DFT results

PBEsol gives the (11-20) surface of Ba2SrAg (R3m) (9.0 Å film) an electron work function of 2.54 eV.
mBEEF predicts that La2Zn3Al6 (10-10) (No. 189) (6.7 Å thick film) has an electron work function of 3.76 eV.
HSE06+D3(BJ) gives an isolated sheet of NbMo2Se4Te2 (No. 8) (thickness of 2 layers) an electron work function of 5.52 eV.
PBEsol predicts that Ti2Co2Cu (100) (No. 127) (13.3 Å thick film) has an electron work function of 3.91 eV.
PBEsol predicts that a film with its surfaces parallel to the (001) planes of Ag4Cu (parent-cubic {111} orientation, with a thickness of about 9 Å) has an electron work function of 4.67 eV.
HSE06 gives Zr3RhGa5 (10-10) (No. 189) (11.4 Å thick film) an electron work function of 3.62 eV.
LDA gives Ni5Ga2Sb (100) (No. 139) (3.7 Å thick film) an electron work function of 4.66 eV.
HSEsol predicts that a film with its surfaces parallel to the (100) planes of MgYAl4 (t_film ≈ 9 Å, surface ∥ parent {11-20}_hex, Ag replacing the outermost Mg) has an electron work function of 4.06 eV.